Computed values

Calculations on a neutral Ni vacancy (site 1 of 4) in Ti2MoNi9 (space group P4/mmm) (48-atom cell) with v2-sregTM yield a D(E) averaged from about 0.4 eV below to about 0.4 eV above EF of 0.986 states/eV per atom. Calculations on the neutral point defect Pd_Ag (13-fold site) in Pd2Ag7 (space group P-62m, hexagonal) (27-atom cell) with HSE06 yield a D(E) averaged from about 0.4 eV below to about 0.4 eV above EF of 0.217 states/eV per atom. With vdW-DF-C09, we obtain for Ag substituting for Mg in MgSc2Au (space group P4/mmm) (25% Ag) a D(E) averaged from about 0.4 eV below to about 0.4 eV above EF of 0.773 states/eV per atom. With HISS, we obtain for the neutral point defect V_Sc (site 2 of 2) in MgSc2TaN4 (space group P2/m, monoclinic) (32-atom cell) a D(E) averaged from about 0.4 eV below to about 0.4 eV above EF of 0.043 states/eV per atom. Calculations on the point defect Ge_Ni in CuAl2-type Ta2Ni (25% Ge) with WC yield a D(E) averaged from about 0.4 eV below to about 0.4 eV above EF of 0.830 states/eV per atom. With r²SCAN, we obtain for the point defect Co_Fe (site 1 of 2) in ε′-iron monohydride (6.25% Co) a D(E) averaged from about 0.4 eV below to about 0.4 eV above EF of 0.405 states/eV per atom, a spin polarisation in the vicinity of the Fermi level of -57.49 %, a total magnetization of the cell of 39.13 μB and a largest local magnetic moment (spin contribution) of 2.674 μB. With HSE06, we obtain for HfZrInAl (space group P4mm, tetragonal) a D(E) averaged from about 0.4 eV below to about 0.4 eV above EF of 0.530 states/eV per atom. Calculations on a neutral Fe vacancy in FePt6Cu (space group Fm-3m) (32-atom cell) with r²SCAN (remark: not the ground state) yield a D(E) averaged from about 0.4 eV below to about 0.4 eV above EF of 0.844 states/eV per atom, a spin polarisation in the vicinity of the Fermi level of -8.99 % and a largest local magnetic moment (spin contribution) of 3.543 μB. With PBEsol, we obtain for Zr5S8 (space group R-3m, rhombohedral) a D(E) averaged from about 0.4 eV below to about 0.4 eV above EF of 0.366 states/eV per atom. Calculations on the point defect Ga_Sn in CaNi4Sn2 (space group I4/mcm, tetragonal) (1 in 8) with TASK yield a D(E) averaged from about 0.4 eV below to about 0.4 eV above EF of 0.601 states/eV per atom. With PBEsol, we obtain for LaIr2O6 (space group P-31m, trigonal) a D(E) averaged from about 0.4 eV below to about 0.4 eV above EF of 0.627 states/eV per atom, a spin polarisation in the vicinity of the Fermi level of -13.58 % and a largest local magnetic moment (spin contribution) of 0.664 μB. With MS1, we obtain for SrCaMg4Ag2 (space group Pmm2, orthorhombic) a D(E) averaged from about 0.4 eV below to about 0.4 eV above EF of 0.585 states/eV per atom. With HSE06, we obtain for a neutral Zn vacancy in LaSc2Zn (space group P4/mmm) (32-atom cell) a D(E) averaged from about 0.4 eV below to about 0.4 eV above EF of 0.945 states/eV per atom. Calculations on Sn substituting for Se (site 4 of 4) in 6R-TaSe2 (space group R3m) (25% Sn) with HSE06 yield a D(E) averaged from about 0.4 eV below to about 0.4 eV above EF of 0.403 states/eV per atom. Calculations on Ta10Ge7 (space group P-31m, trigonal) with HSE06 yield a D(E) averaged from about 0.4 eV below to about 0.4 eV above EF of 0.378 states/eV per atom. With r²SCAN, we obtain for S substituting for O in UOTe (space group P4/nmm) (1 in 8) (remark: doubtful: the cells may be in different spin or electronic states, so their differences needn't come from the stated change) a D(E) averaged from about 0.4 eV below to about 0.4 eV above EF of 0.527 states/eV per atom and a spin polarisation in the vicinity of the Fermi level of 89.09 %. Calculations on Hf3TaSiGe (space group Aem2, orthorhombic) with HSE06 yield a D(E) averaged from about 0.4 eV below to about 0.4 eV above EF of 0.327 states/eV per atom. With mTASK, we obtain for the neutral point defect Li_i in PtPbAsO6 (space group P312, trigonal) (27-atom cell) a D(E) averaged from about 0.4 eV below to about 0.4 eV above EF of 0.232 states/eV per atom. With PBEsol, we obtain for a neutral Xe interstitial in YbIn (space group Pm-3m) (32-atom cell) (remark: doubtful: the average over energy may be far from the value at the Fermi level itself, and can even change the other way) a D(E) averaged from about 0.4 eV below to about 0.4 eV above EF of 4.470 states/eV per atom. Calculations on a neutral Mo-on-W antisite (next to 4 Mo and 4 W) in W3Mo (space group Fm-3m) (32-atom cell) with HSE06 (remark: doubtful) yield a D(E) averaged from about 0.4 eV below to about 0.4 eV above EF of 0.393 states/eV per atom. With HSE06, we obtain for the point defect Sb_Si (site 4 of 7) in Si7C3 (space group Cm, monoclinic) (1 in 21) a D(E) averaged from about 0.4 eV below to about 0.4 eV above EF of 0.087 states/eV per atom. Calculations on the neutral point defect Mo_Ti (6-fold site) in Ti2Mo2S7Te (space group P3m1, trigonal) (36-atom cell) with LDA yield a D(E) averaged from about 0.4 eV below to about 0.4 eV above EF of 0.426 states/eV per atom, a spin polarisation in the vicinity of the Fermi level of 4.12 % and a largest local magnetic moment (spin contribution) of 0.311 μB. Calculations on the point defect Pb_Bi (9-fold site) in Ba10Bi4O3 (space group I4/mmm, tetragonal) (1 in 8) with PBEsol yield a D(E) averaged from about 0.4 eV below to about 0.4 eV above EF of 0.428 states/eV per atom. Calculations on the point defect Ni_Rh (site 2 of 2) in Rh3In (space group I4/mmm, tetragonal) (16.7% Ni) with WC yield a D(E) averaged from about 0.4 eV below to about 0.4 eV above EF of 1.120 states/eV per atom. Calculations on Mn5Fe (space group P1, triclinic) with OFR2 yield a D(E) averaged from about 0.4 eV below to about 0.4 eV above EF of 1.316 states/eV per atom. With HISS, we obtain for the neutral point defect In_i in Au7AgIn6Sn2 (space group Pmm2, orthorhombic) (32-atom cell) a D(E) averaged from about 0.4 eV below to about 0.4 eV above EF of 0.260 states/eV per atom. Calculations on the point defect Al_B in hexagonal niobium diboride (2.78% Al) with r²SCAN yield a D(E) averaged from about 0.4 eV below to about 0.4 eV above EF of 0.331 states/eV per atom. Calculations on Ti13Ni2 (space group P-1, triclinic) with LDA yield a D(E) averaged from about 0.4 eV below to about 0.4 eV above EF of 1.357 states/eV per atom. With rev-vdW-DF2, we obtain for TaSn3S7Se (space group P3m1) a D(E) averaged from about 0.4 eV below to about 0.4 eV above EF of 0.201 states/eV per atom. Calculations on the neutral point defect Al_Sc in CaScPt2Al (space group I-4m2, tetragonal) (25-atom cell) with r²SCAN yield a D(E) averaged from about 0.4 eV below to about 0.4 eV above EF of 0.499 states/eV per atom. Calculations on a neutral O vacancy in LiVO2 (space group I41/amd) (32-atom cell) with PBEsol yield a D(E) averaged from about 0.4 eV below to about 0.4 eV above EF of 0.470 states/eV per atom, a spin polarisation in the vicinity of the Fermi level of -1.74 %, a total magnetization of the cell of 0.674 μB and a largest local magnetic moment (spin contribution) of 1.247 μB. Calculations on MnFe2PtNi2 (space group P4mm, tetragonal) with r²SCAN (remark: not the ground state) yield a D(E) averaged from about 0.4 eV below to about 0.4 eV above EF of 0.684 states/eV per atom, a spin polarisation in the vicinity of the Fermi level of -56.56 % and a largest local magnetic moment (spin contribution) of 3.877 μB.